Calculated properties

Calculations on PbFe2O4 (No. 40) with HSE06 yield a net magnetic moment of 0.0 μB/atom.